Calculated properties

- otherwise H-covered diamond(110), reaction PH3(g) → PH2* + H* (dissociative adsorption) at two bonded surface atoms (bare C and bare C), 1.07 nm² cell: r2SCAN+rVV10 net charge of the reacting P atom from Bader analysis of the transition state 0.99 e, net charge of the reacting H atom from Bader analysis of the transition state -0.04 e